Simulation summary

| compound | space group | functional | remark | highest zone-center phonon [cm-1] |
|---|---|---|---|---|
| monoclinic ScSbO4 | #14 | PET-MAD-S 1.6+D3(BJ) (machine-learned potential) | without LO-TO splitting | 778 |